Task: estimate the RPBE result for Re substituting for Mo at the Σ9 (114)[1-10] symmetric tilt grain boundary in bcc Mo (GB doped with 1 Re per 0.21 nm², tension along z (GB normal) at 0 K, εxx = εyy = 0, 36-site bicrystal, min. width 4.5 Å, inter-GB distance 14 Å, εzz referred to the undoped bicrystal length, σzz > 0 for tension) (remark: not fully relaxed).
Answer: tensile stress at 14.25% strain 18.9 GPa and tensile stress at 15% strain 16.5 GPa